According to r²SCAN, CaVMnP2 in I-4m2 (remark: doubtful: it relaxed to a cell whose proportions differ from the given one's by over 8%) has a total magnetic moment per atom of 0.4 μB/atom.